DFT results

r2SCAN+rVV10 predicts that Rb2Au2TiS4 [P42/mcm] has an average Bader volume of Rb of 26.7 Å3, an average Bader volume of Au of 24.8 Å3, an average Bader volume of Ti of 9.5 Å3 and an average Bader volume of S of 27.9 Å3.